Computed values

[r2SCAN+D3(BJ)] monoclinic Hf₂PtSe₄TeS [Cm, no. 8]: enthalpy of formation = -1.13 eV/atom
[r2SCAN meta-GGA] V4Fe3CoPt2Ni6 [C2]: enthalpy of formation = -0.22 eV/atom
[DFT-LDA] orthorhombic HfSb₃ [Cmcm, no. 63]: enthalpy of formation = -0.31 eV/atom
[DFT (PBEsol)] rhombohedral ordered Hf₂Zr₁.₅Ti₁.₅Rh [R3̄m, no. 166]: enthalpy of formation = -0.26 eV/atom